Computed values

| crystal | symmetry | case | functional | cutoff frequency for 50% of the phonon heat transport [cm-1] | cutoff frequency for 90% of the phonon heat transport [cm-1] |
|---|---|---|---|---|---|
| Sr2Hf3O8 | C2/m | at 300 K | r²SCAN | 48 | 136 |
| Ca6Se5S | C2/m | absolute temperature 600 K | r2SCAN+rVV10 | 63 | 123 |
| PdGeO4 | C2/m | absolute temperature 300 K | r2SCAN+rVV10 | 98 | 233 |
| CdBeS2 | I-42d | absolute temperature 600 K | r²SCAN | 38 | 94 |
| Mg6Ge2Si | Immm | absolute temperature 600 K | r²SCAN | 81 | 214 |
| columbite-type NiV2O6 | - | absolute temperature 600 K | r2SCAN+U | 82 | 254 |
| K2CoO2 | P21/c | absolute temperature 300 K | r2SCAN+U | 51 | 134 |
| Er2O2(CN2) | P-3m1 | at 300 K | r²SCAN | 75 | 168 |
| Ba4Cu3SnO9 | Pm-3n | at 300 K | r²SCAN | 58 | 178 |
| Zn2Ti3O8 | P4332 | absolute temperature 300 K | r²SCAN | 44 | 83 |
| D024 TiPd3 | - | absolute temperature 300 K | r²SCAN | 77 | 158 |
| KGd2CuS4 | Cmcm | absolute temperature 600 K | r²SCAN | 44 | 90 |